Computed values

Within r2SCAN, InCuS2 (space group Pna2_1) (for T = 300 K) is found to have a cubic forces at classical thermal displacements percent of harmonic of 22, a four phonon percent of heat carrying phonons scattering of 21 and a tunnelling percent of conductivity of 2.